Computed values

Calculations on an O atom (in C4H9O; bonded to C, and to Zr of the surface; accepting an H bond from O) of reacted tBuOH (split into C4H9O (on Zr) and H (on O)) on clean m-ZrO$_{2}$(-111) (adsorbate coverage of 0.75 per nm²) with r²SCAN+rVV10 (remark: other products may be lower) yield a bond length O-C of 1.43 Å, a bond length O-Zr (to the surface) of 2.00 Å, a hydrogen-bond length from H to its acceptor (accepted from O) of 1.64 Å and a height above the adsorbate-free surface's top heavy atom of 0.9 Å. Calculations on interstitial O in Re in P63/mmc (most stable site, O next to 4 Re) with DFT-r2SCAN yield a Bader charge of O of -1.12 e and a Bader volume of O of 7.2 Å³. Calculations on the reaction Si-H* + W(NtBu)2(NMe2)2 → Si-NMe2* + WH(NtBu)2(NMe2) (ligand's swap with surface hydrogen) on H:Si(100)-2×1 with both atoms of every dimer singly terminated (A$_{cell}$ = 1.18 nm²) with HSE06-D3(BJ)//r²SCAN+rVV10 (remark: not checked against measurements) yield an adsorption energy before reaction (negative if bound) of -0.94 eV, a reaction energy (from the separated reactants to the separated products) of 0.06 eV, a reaction energy (from the separated reactants to the adsorbed products, before desorption) of -0.71 eV and a desorption energy of the gaseous product of 0.77 eV. With rev-vdW-DF2, we obtain for atomic H adsorbed on Ni/Si-terminated NiSi(111) precovered with 1.9 (EtCp) per nm² (slab cell with a surface area of 1.54 nm²) a net Bader charge on the adsorbate of -0.64 e, a work function change on adsorption of 0.03 eV and a highest harmonic wavenumber of the adsorbate of 1999 cm-1. Calculations on polar o-Hf$_{0.5}$Zr$_{0.5}$O$_{2}$ with 6.25% of the cations replaced by Sr and 3.12% of the O sites left vacant as compensation ((111) film under -2% biaxial strain, one quasirandom Hf$_{15}$Zr$_{15}$Sr$_{2}$O$_{62}$ supercell, lowest of the unconstrained polarization-reversal paths found, 32 f.u. reversed) with HSE06 on r²SCAN+rVV10 geometries yield a theoretical band gap (at the transition state) of 5.56 eV. With r²SCAN with HSE06 band edges, we obtain for Ni substituting for Ti (NiTi) in rutile (TiO$_{2}$) (remark: less sure for a partly filled d or f shell; a charge may not be stable; the host's gap is unsure; this method missed its lab check) a transition level above valence band (+2/0) of 0.29 eV and a transition level below conduction band (+2/0) of 3.09 eV. Calculations on a surface Zn atom (bonded to 3 S, and to O of the adsorbate; 2.0 Å below the adsorbate-free surface's top heavy atom) beside reacted O3 (split into 3 × O (on S and Zn)) on bare zinc-blende ZnS(110) (adsorbate coverage of 0.82 per nm²) with PBEsol ΔSCF on r²SCAN+rVV10 geometries (remark: its lab check passed, but had no case like this; other products may be lower) yield a core-level Zn 2p3/2 binding-energy shift (relative to the substrate's own line) of 0.07 eV. With rev-vdW-DF2, we obtain for an ordered monolayer of the amine C12H27N (R-NH2 → RNH2*, R = dodecyl) on clean palladium (111) surface (surface density 4.36 molecules per nm², 2 in each cell) (remark: this kind of calculation missed its lab check; r2SCAN+rVV10's magnetism here may be an artefact) a monolayer thickness (from the uncoated surface's top atom to the molecules', not counting H) of 13.8 Å. With DFT-r2SCAN, we obtain for an O atom (bonded to 1 In and 3 Zn; 3.23 Å from the defect) at interstitial H (charge +1; as a hydroxyl; nearest metals Zn at 2.5 Å, Zn at 2.6 Å, Zn at 2.6 Å, Zn at 2.7 Å and Zn at 2.9 Å) in amorphous In-Zn mixed oxide with a molar In-to-Zn ratio of 1:2 (remark: such values missed their lab check; a learned potential made the glass) a quadrupole coupling C_Q of ¹⁷O of -2.37 MHz and a field-gradient asymmetry η of 0.77. With LAK on r²SCAN geometries, we obtain for 3C-SiC (F-43m) with Be on 3.12% of the Si sites (1.5×10²¹ cm⁻³) (periodic array of neutral dopants, at the undoped r2SCAN lattice, site symmetry 3m, no spin-orbit coupling) (remark: not checked against measurements; another form is close in energy, and other methods may prefer it) a shift of the valence band edge on doping (aligned at the host's cores) of 0.112 eV, a spectral weight kept by the valence band edge of 82 %, a share of the valence band edge on Be of 3.0 %, a spin splitting of the valence band edge (minority minus majority) of -0.075 eV, a shift of the conduction band edge on doping (aligned at the host's cores) of 0.145 eV and a spectral weight kept by the conduction band edge of 99 %. With DFT-HSE06, we obtain for interstitial W in monoclinic HfO2 in P21/c (net spin 1 μB at charge -1 and 0 μB at charge -2) a transition level above valence band (-1/-2) of 5.11 eV and a transition level below conduction band (-1/-2) of 0.61 eV. With PBE0-D3(BJ)/SMD//B3LYP-D4, we obtain for aqueous oxidation of an edge SiF$_{2}$-Si linkage in an H-terminated 10-atom Si cluster that represents the (100) surface, by peracetic acid in the presence of HF (stepwise oxidation by 1 molar preassociated etchant with 3 added explicit waters) (remark: this method missed its lab check) a Gibbs energy barrier at 25 °C (largest rise from the reactants or any minimum reached first) of 49.1 kJ/mol and a log10 of the Eyring rate per bond in s⁻¹ (25 °C, 1 mol/L of preassociated etchant) of 4.2. Calculations on a ferroelectric Pca2_1 ZrO$_{2}$(001) film sandwiched between Mo(110) electrodes under short-circuit conditions (8 cation planes thick, bcc Mo strained to fit the film, abrupt single-domain model, polarization counted from cubic fluorite, with 1/2 N added for each outermost cation at its top interface, at the top electrode) with TASK on r²SCAN+rVV10 geometries (remark: the same calculation in r2SCAN+rVV10 missed its lab check; includes any change in the interface's bonding) yield a change in the electron barrier on polarization switching (pointing away from the electrode minus toward it) of 0.78 eV. Calculations on a Cl atom (bonded to Al of the surface; accepting an H bond from O) of reacted SiH2Cl2 (split into ClH3OSi (with OH from the slab, with no bond to the surface) and Cl (on Al)) on α-Al$_{2}$O$_{3}$(0001) after hydroxylation, with 5.1 OH/nm² in terminal and 5.1 OH/nm² in bridging positions (adsorbate coverage of 0.73 per nm²) with PBEsol ΔSCF on r²SCAN+rVV10 geometries (remark: not checked against measurements; other products may be lower) yield a core-level Cl 2p3/2 binding-energy shift (relative to Cl bonded to Si in gaseous SiH2Cl2) of -1.91 eV. Calculations on gaseous Sc(NHMe)3 (name: tris(methylamido)scandium) with PBE0-D3(BJ)//ωB97X-D3(BJ) (remark: not checked against measurements; the ion is at best metastable) yield an adiabatic electron affinity of 0.14 eV and an anion vertical detachment energy of 0.49 eV. Calculations on the ligand transfer F* + AlCl(CH3)2 → CH3* + AlFCl(CH3), which hands CH3 to a top Al atom (originally bonded to 5 F) on alpha-AlF$_{3}$ (01-12), 5-fold coordinated site (1.92 nm² slab cell) with r²SCAN+rVV10 (remark: this method missed its lab check on barriers; a higher saddle may lie on the way; a lower path may exist; the saddle may be that of another motion) yield an activation barrier (from the adsorbed state) of 0.67 eV, a transition-state energy (relative to the separated reactants) of -1.53 eV and a reverse barrier (from the adsorbed products) of 0.49 eV. With RPBE//r²SCAN+rVV10, we obtain for a neutral Ga atom on Si's site in Si(001)-2×1, clean, simulated with four surface dimers per cell (in-plane supercell area 1.18 nm²) (remark: r2SCAN+rVV10 missed its lab check; includes a rearrangement of the surface; may include the trapping of the dopant's carrier) a segregation energy from the ninth atomic layer to the second atomic layer (negative if favourable) of -0.36 eV. With rev-vdW-DF2, we obtain for the surface reaction SiH$_{3}$SiH$_{2}$SiH$_{2}$_ads → SiH$_{2}$SiH$_{2}$_ads + SiH$_{3}$_ads at the Co/Si-terminated (110) surface of CoSi$_{2}$ (remark: this method missed its lab check; a bond is so stretched that an adsorbate may be little more than its pieces; the barrier may be far too high, as the path may not begin at the reactant's lowest pose; no saddle, as the path falls straight to the products) an energy of the proposed path's top above the adsorbed reactant of 0.42 eV. With DFT-r2SCAN, we obtain for an O atom (bonded to 1 In and 2 Ga; 3.56 Å from the defect) at interstitial H (charge -1; as a hydroxyl; nearest metals Ga at 2.5 Å, Ga at 2.7 Å, In at 2.7 Å, In at 2.7 Å and Zn at 2.8 Å) in amorphous In-Ga-Zn-O (In:Ga:Zn = 1:4:1) (remark: not checked against measurements; a learned potential made the glass; metals trap two of the electrons, and in HSE06 such forms are almost never as stable as charge +1; includes a lasting rearrangement of the glass; without the cell's charged background, about 0.2 eV higher per unit of positive charge; with the core hole its sign may differ) an initial-state O 1s binding-energy shift (relative to its element's mean in the defect-free film) of -0.11 eV and an initial-state O 1s binding-energy shift (relative to the same atom without the defect) of -0.05 eV. Calculations on a 3-atom tin cluster supported on monolayer HfS$_{2}$ in the 1T phase (non-reacted adsorption configuration) with r²SCAN+rVV10 (remark: this method missed its lab check) yield an energy of the heaped or upright form less the flat-lying form of 0.38 eV. Calculations on interstitial P (P$_{i}$) diffusion in Co in No. 225 (FM, p(P2) = 1 bar, dilute-solution approximation, compound formation neglected) with PBEsol + harmonic transition-state theory on rescaled RPBE geometries and vibrations (remark: not checked against measurements) yield a log10 of the permeability in atoms/(m s) (100 °C) of 2.1, a log10 of the permeability in atoms/(m s) (400 °C) of 9.4 and a log10 of the permeability in atoms/(m s) (800 °C) of 12.8. Calculations on the bond scission step AlCl3* → AlCl2* + Cl* on the Al/Sc-terminated (111) facet of Al3Sc at an initial coverage of 5.2 I* per nm² (slab cell with a surface area of 1.16 nm²) with rev-vdW-DF2 (remark: this method missed its lab check on clean surfaces' barriers; the saddle has no imaginary mode on a rigid slab; the layer rearranges into a higher form than its reference, and a lower one may exist; it binds differently on the clean surface) yield an energy of the transition state less that on the clean surface, both relative to the gas of 1.08 eV. With PW6B95-D3(BJ)//ωB97X-D3(BJ), we obtain for the gas-phase protolysis MoH2(EtCp)2 + HCl → MoH(EtCp)2Cl + H2 (remark: the same calculation in ωB97M-V missed its lab check on transition metals' reaction enthalpies) a reaction enthalpy at 298 K of -61.5 kJ/mol. Calculations on an In atom (bonded to 5 O; 3.11 Å from the defect) at an O vacancy with one H 2.1 Å away (charge -1; as H on metal; the missing O was bonded to 3 In and 1 Zn; the metals nearest to the vacant site are In at 1.6 Å, In at 1.8 Å, Zn at 2.4 Å, In at 2.8 Å and In at 3.5 Å) in amorphous In-Ga-Zn-O (In:Ga:Zn = 10:1:1) with HSE06 on r²SCAN geometries (remark: such values missed their lab check, which had only other elements; a learned potential made the glass; it may ionize in a larger cell; metals trap two of the electrons, and in HSE06 such forms are almost never as stable as charge +1) yield a quadrupole coupling C_Q of ¹¹⁵In of 327 MHz. With transition-state theory on PBEsol with r²SCAN+rVV10's prefactor, we obtain for a single Co adatom on Cu(111) under 3% of biaxial compression (remark: not checked against measurements; only a scale, as the barrier is under 3 kT) a rate per path of hopping in the easiest direction (25 °C) of 9.5e+11 s⁻¹, a rate per path of hopping in the easiest direction (100 °C) of 1.1e+12 s⁻¹, a rate per path of hopping in the easiest direction (250 °C) of 1.3e+12 s⁻¹ and a rate per path of hopping in the easiest direction (400 °C) of 1.5e+12 s⁻¹. With RPBE//r²SCAN+rVV10, we obtain for the reaction O-H* + TaCl5 → O-TaCl4* + HCl (first ligand exchange) on amorphous Ta2O5 with 4.7 OH per nm² (1.27 nm² cell) (remark: r2SCAN+rVV10 missed its lab check on barriers; one patch of a glass that a learned potential made; other bonds change too) a reverse barrier (largest rise from a minimum to a saddle) of 0.08 eV. With DFT-HSE06, we obtain for a near-interface V_O–H defect in the m-HfO$_{2}$(001)/a-SiO$_{2}$ stack (located in the monoclinic-phase HfO$_{2}$, 0.2 Å off interface #1) (remark: one site in one model; the defect moves or rebonds away from this site; the passivant doesn't stay bonded at the defect; includes a wider rearrangement of the stack; its depth differs with its charge; not checked against measurements) a binding energy (positive if bound) relative to a free H atom (charge +2 before and after) of 0.42 eV, a binding energy (positive if bound) relative to a free H atom (Fermi level at the VBM of monoclinic HfO2) of 5.10 eV and a binding energy (positive if bound) relative to a free H atom (Fermi level at mid-gap of monoclinic HfO2) of 2.26 eV. With r²SCAN+rVV10, we obtain for a 3-atom Mg cluster on bare wurtzite ZnO(10-10) (lowest form found, unreacted with the surface) (remark: this method missed its lab check; a larger cell may hold a lower, longer shape; rests on an intact structure that is metastable against reacting with the surface) a binding energy per atom against isolated adatoms (positive if bound) of -0.10 eV, an energy to detach one atom as an isolated adatom of -0.47 eV, an energy per atom relative to the bulk metal of -0.13 eV and a binding energy per atom against free atoms (positive if bound) of 1.94 eV. Calculations on the aqueous cleavage of the In-O bond of In(OH)2(H2O)-OIn(OH)2(H2O) (a cluster model of In2O3) by H2PO4⁻ (3 further explicit waters, etchant at 1 mol/L, a path on which the metal first binds the new group) with ωB97M-V/SMD//B3LYP-D4 (remark: this method missed its lab check; the metal has fewer neighbors than in many solids, so may react far more easily than its film; the metal may hold too few waters; ωB97M-V's barriers on metals are below measured ones; forms with a further bridge, which can be much lower, were left out) yield a gas-phase electronic part of the Gibbs energy barrier at 25 °C of -10.1 kJ/mol, a continuum solvation part of the Gibbs energy barrier at 25 °C of 46.9 kJ/mol and a zero-point part of the Gibbs energy barrier at 25 °C of 4.3 kJ/mol. With r²SCAN+rVV10//rev-vdW-DF2, we obtain for the reaction Ru(hfac)2(CO)2* → Ru(hfac)(CO)2* + hfac* on Ru(0001) precovered with 3.8 CO per nm² (1.59 nm² cell, hfac: hexafluoroacetylacetonate) (remark: the same calculation in rev-vdW-DF2 missed its lab check on clean surfaces' barriers; a lower path may have been missed; DFT didn't follow the whole path; an earlier saddle may be higher) an activation barrier from the adsorbed reactant of 0.56 eV and an energy of the transition state relative to the gas-phase reactant of -3.30 eV. Calculations on an O atom (bonded to 1 In and 2 Ga; 2.96 Å from the defect) at interstitial H (charge -1; as H on metal; nearest metals In at 1.9 Å, Ga at 1.9 Å, Zn at 2.0 Å, Ga at 3.1 Å and Ga at 3.3 Å) in amorphous In-Ga-Zn-O (In:Ga:Zn = 1:3:2) with DFT-r2SCAN (remark: not checked against measurements; a learned potential made the glass; usually not the lowest form at this charge; without the cell's charged background, about 0.2 eV higher per unit of positive charge; with the core hole its sign may differ) yield an initial-state O 1s binding-energy shift (relative to its element's mean in the defect-free film) of -0.04 eV and an initial-state O 1s binding-energy shift (relative to the same atom without the defect) of -0.10 eV. With DFT-PBEsol, we obtain for interfacial Mg in the Rh(111)/SiO$_{2}$(0001) coincidence interface (crystalline SiO$_{2}$, α-quartz structure, O-terminated) (area per solute 0.81 nm², supercell with 13:4 surface cells, rotation angle 13.9°, in-plane strains in SiO$_{2}$ of -1.5% and -1.5%) (remark: the same calculation in r2SCAN missed its lab check; an idealized interface, with no sites tried inside the SiO2; a lower, rearranged form isn't counted; the fracture surfaces are metastable; the bare oxygen-rich face may have a lower form) a Rice-Wang change in the work of separation per solute atom (negative if embrittling) (solute on the Rh fracture surface) of 1.56 eV.